DFT results

O_i in a-In-Ga-Zn-O (In:Ga:Zn = 2:1:3), mean over sites
functional: HISS
remark: a learned potential made the glass; not checked against measurements, and a related check on crystals missed
transition level below conduction band (0/-2): 1.14 eV
transition level above valence band (0/-2): 1.95 eV

cluster of 3 Ni atoms on TiN(111) where the next N layer is replaced in full by NH, unreacted with the surface
functional: r²SCAN+rVV10
remark: this method missed its lab check; an idealized termination
energy of the heaped or upright form less the flat-lying form: 1.58 eV

ClF₃ on an amorphous InGaZnO₄ film surface with [OH] = 6.9 nm⁻², coverage 0.86 per nm², intact
functional: rev-vdW-DF2//r²SCAN+rVV10
remark: not checked against measurements; one small patch, and a learned potential made the glass; the surface is metastable, as it has a lower form; at best metastable, as a reacted form is lower in r2SCAN+rVV10
adsorption energy (negative if bound): -1.15 eV

ZnMe2 adsorbed on bare Si(100), with buckled dimers (p(2×2)), coverage 0.85 per nm², reacted: split into ZnCH3 (on Si) and CH3 (on Si), 1 Zn-C bond opened
functional: RPBE-D3//r²SCAN+rVV10
remark: the same calculation in r2SCAN+rVV10 missed its lab check
reactive adsorption energy from the gas (negative if exothermic): -2.44 eV

α-cristobalite SiO₂ (101) with silanol number α_OH = 4.9 nm⁻² (single silanols), C atom (in C4H11NSi; bonded to 2 H and Si) of the adsorbed product of the step O-SiMe2(NMe2)* + H → O-SiMe(NMe2)(CH2)* + H2 (earlier: SiMe2(NMe2)2 binds at O-H and loses NMe2 as HNMe2), coverage 0.61 per nm²
functional: HSE06 ΔSCF on r²SCAN+rVV10 geometries
remark: not checked against measurements; the product may have lower forms; less sure, as electrons probably drifted into a level that the hole pulls down; about the mean of a spin-split line
core-level C 1s binding-energy shift (relative to C bonded to 3 H and Si in gaseous SiMe2(NMe2)2): 1.36 eV

Be/O co-substituted wurtzite AlN (2.08% of cation sites Be, 2.08% of anion sites O), stress-free, one quasi-random Al47BeN47O cell, uniform polarization reversal through the layered hexagonal structure
functional: DFT (LDA)
remark: not checked against measurements
switching barrier: 192.9 meV per formula unit
energy of the reversed state relative to the start, with the dopants left in place: 0.0 meV per formula unit
spontaneous polarization (half the charge switched along c): 135.6 μC/cm²

the reaction CH3CH2CH* → CH3CH2C* + H* on Mo(321)
functional: r²SCAN+rVV10//rev-vdW-DF2
remark: not checked against measurements
reaction energy (each species adsorbed separately): -0.84 eV

cubic yttrium oxide, Sb_{Y}, charge -2, on the Y site with 6 O at 2.25 to 2.33 Å, atom: O with 1 Sb at 2.11 Å and 3 Y at 2.20 to 2.32 Å, 2.1 Å from the defect
functional: DFT-r2SCAN
Bader charge of O (ground state): -1.41 e
change in the Bader charge of O (from the perfect crystal): 0.06 e

gaseous MoOCl4⁺, doublet, cation of: tetrachlorooxomolybdenum
functional: ωB97X-D3(BJ)
Mo-O distance: 1.616 Å
shortest Mo-Cl distance (center to ligand): 2.181 Å
longest Mo-Cl distance (center to ligand): 2.371 Å
smallest Cl-Mo-Cl angle: 63 degrees
largest Cl-Mo-Cl angle: 143 degrees
smallest Cl-Mo-O angle: 104 degrees

Ti₅Si₄ (P4₁2₁2)
functional: optB88-vdW//rev-vdW-DF2
remark: not checked against measurements
harmonic free energy of formation at 200 °C: -0.710 eV/atom
harmonic free energy of formation at 300 °C: -0.706 eV/atom
harmonic free energy of formation at 400 °C: -0.701 eV/atom

α-molybdenum digermanide, r2SCAN structure, axes b < a < c
functional: DFT-HSE06
remark: its Fermi surface is small, so slight doping could change this greatly
product ρλ of resistivity and mean free path (constant mean free path, along a): 158 ×10⁻¹⁶ Ω m²
product ρλ of resistivity and mean free path (constant mean free path, along b): 188 ×10⁻¹⁶ Ω m²
product ρλ of resistivity and mean free path (constant mean free path, along c): 191 ×10⁻¹⁶ Ω m²
product ρλ of resistivity and mean free path (constant mean free path, from the conductivity's mean over directions): 178 ×10⁻¹⁶ Ω m²

amorphous HfO₂ film surface with an areal OH density of 6.7/nm², HfI4 adsorbed, 1.19 nm² cell, gas at 10 Pa
functional: transition-state theory on ωB97M-V//r²SCAN+rVV10
remark: not checked against measurements; one patch of a glass that a learned potential made
log10 of the equilibrium fractional coverage by the intact molecule, ignoring reactions (250 °C): 0.0

dissociative electron ionisation of an isolated GeHF₃ molecule into GeF₃⁺, atomic hydrogen and 2 outgoing electrons
functional: CCSD(T)//ωB97X-D3(BJ)
remark: not checked against measurements
thermochemical threshold energy at 0 K: 13.75 eV

gaseous InHF2
functional: ωB97M-V//r²SCAN+rVV10
remark: only r2SCAN+rVV10 has a lab check's verdict
dimerisation energy (per dimer, negative if bound): -2.14 eV

amorphous In-Ga-Zn oxide (In:Ga:Zn = 5:1:6), O atom (bonded to 4 In and 1 Ga; to 3 In and 1 Ga without the defect; 3.53 Å from the defect) at interstitial H (charge -1; as a hydroxyl; nearest metals Zn at 2.3 Å, In at 2.6 Å, In at 2.8 Å, Zn at 2.9 Å and In at 2.9 Å)
functional: DFT-r2SCAN
remark: not checked against measurements; a learned potential made the glass; it may ionize in a larger cell; metals trap two of the electrons, and in HSE06 such forms are almost never as stable as charge +1; without the cell's charged background, about 0.2 eV higher per unit of positive charge; with the core hole its sign may differ
initial-state O 1s binding-energy shift (relative to its element's mean in the defect-free film): -0.18 eV
initial-state O 1s binding-energy shift (relative to the same atom without the defect): -0.27 eV

gas-phase dissociative ionization e⁻ + AlMe(NMe2) → AlMe + NMe2⁺ + 2 e⁻
functional: B2GP-PLYP-D3(BJ)//ωB97X-D3(BJ)
remark: not checked against measurements; a ground state's spin is unsure; the ion is taken intact, though it has a lower isomer
thermochemical threshold energy at 0 K: 11.25 eV

polar Pca2_1 Hf₀.₅Zr₀.₅O₂(001) slab between the (110) faces of two molybdenum electrodes shorted together, 8 cation planes thick, ordered alloy, bcc Mo strained to fit the film, abrupt single-domain model, polarization counted from cubic fluorite, with 1/2 O removed for each outermost cation at its top interface, polarized away from the top interface
functional: r²SCAN+rVV10
remark: the same calculation in HSE06 missed its lab check
electron barrier (interface that the polarization points away from): 1.48 eV
electron barrier (interface that the polarization points toward): 1.45 eV
hole barrier (interface that the polarization points away from): 3.13 eV
hole barrier (interface that the polarization points toward): 3.17 eV

an O vacancy near the interface of SiO2 on Si3N4, 0.4 Å into the amorphous SiO2 from interface 1, at a site bonded to 2 Si
functional: DFT-r2SCAN
remark: one site in one model; not converged with the cell's size; the same calculation in HSE06 missed its lab check
effective correlation energy U (charge +1): -0.50 eV

an isolated pair of neutral Ti and V atoms, lowest electronic state found, relative to the separate atoms
functional: scalar-relativistic PBE0
remark: not checked against measurements
interaction energy (1.1 Å apart): 33.51 eV
interaction energy (1.2 Å apart): 18.72 eV
interaction energy (1.3 Å apart): 9.659 eV
interaction energy (1.4 Å apart): 4.039 eV
interaction energy (1.5 Å apart): 1.011 eV
interaction energy (1.6 Å apart): -0.420 eV

rutile tin dioxide (P4₂/mnm), Cu_{Sn}, in its lowest form at each charge
functional: DFT-HSE06
remark: the supercell may bias an open shell's anisotropy; not checked against measurements
slope of the formation energy with tensile biaxial strain in the (001) plane (charge +1, Fermi level at the valence band top): 3 meV/%
slope of the formation energy with tensile strain under uniaxial stress along [100] (charge +1, Fermi level at the valence band top): 1 meV/%

otherwise H-passivated Ge(001)-2×1 surface, reaction SiH4(g) → SiH3* + H* (dissociative adsorption) at the two atoms of one dimer (bare Ge and bare Ge), 2.56 nm² cell
functional: r²SCAN+rVV10
zero-point correction to the activation barrier (from the adsorbed state): -0.05 eV
zero-point correction to the transition-state energy (relative to the separated reactants): -0.01 eV
zero-point correction to the adsorption energy before reaction: 0.03 eV
zero-point correction to the reaction energy (from the separated reactants to the product): 0.04 eV

adsorbed CNC(CH₂)NC on Ni(111)
functional: optB88-vdW//rev-vdW-DF2
remark: the same calculation in rev-vdW-DF2 missed its lab check
formation energy (against CH4(g), NH3(g) and H2(g)): 6.02 eV

Ag in place of one Sc atom 4.9 Å below the Al/Sc-terminated Al3Sc(111) surface
functional: rev-vdW-DF2
remark: this method missed its lab check on pure metals
substitution energy (Ag taken from solid Ag, Sc returned to solid Sc): 2.70 eV

gas-phase reaction ZrCp(NMe2)3 + NH3 → Zr(NH2)(NMe2)3 + CpH
functional: ωB97M(2)//PBE0-D3(BJ)
remark: not checked against measurements
reaction enthalpy at 298 K: 103.0 kJ/mol

gas-phase reaction GeH2(SMe2) → GeH2 + Me2S
functional: ωB97M(2)//PBE0-D3(BJ)
remark: not checked against measurements
bond dissociation enthalpy at 298 K: 97.8 kJ/mol

the reaction SiHCl3* → SiHCl2* + Cl* on Si-terminated Mo5Si3(110)
functional: rev-vdW-DF2
Si-Cl distance in the transition state (breaking bond): 2.28 Å
magnitude of the transition state's imaginary frequency (rigid slab): 101 cm-1
net Bader charge on the adsorbate in the transition state: -0.25 e
zero-point correction to the forward barrier: -0.03 eV

gas-phase dissociation Ga(MeCp)Me2⁺ → Ga(MeCp)Me⁺ + CH3
functional: ωB97M-V//ωB97X-D3(BJ)
remark: not checked against measurements
dissociation energy at 0 K: 0.94 eV

interstitial O in a stack of amorphous Al2O3 between W(110) electrodes with 6.2 more O per nm², 1.3 Å from the electrode's outer plane at interface 2, 8.8×10¹³ per cm²
functional: DFT-PBEsol
remark: one site in one model; only its sign was checked against measurements
shift of the electron barrier (positive if the effective work function rises): 0.06 eV

4H-silicon carbide, Nb_{C}, on the 2a site with 4 Si neighbours at a mean 1.89 Å
functional: DFT-HSE06
emission width at 300 K (electron capture at charge +2): 0.37 eV

antiparallel bilayer of MoS2 in AbA BaB stacking, sites lettered from the bottom, anions in capitals
functional: HSE06 on r²SCAN+rVV10 geometries
remark: not checked against measurements
computed band gap: 1.76 eV

a-InGaZnO (In:Ga:Zn = 1:3:2), O atom (bonded to 2 In and 2 Ga at 1.83 to 2.30 Å), defect-free, quenched sample 5
functional: LAK on r²SCAN geometries
remark: such values missed their lab check; a learned potential made the glass
quadrupole coupling C_Q of ¹⁷O: 1.44 MHz

Mn substituting for Ir at the Σ3 (112)[1-10] symmetric tilt grain boundary in CsCl-type IrAl, one solute atom per 0.88 nm²
functional: DFT-PBEsol
remark: not checked against measurements
Rice-Wang change in the work of separation per solute atom (negative if embrittling) (solute at its most stable site on either fracture surface): -1.03 eV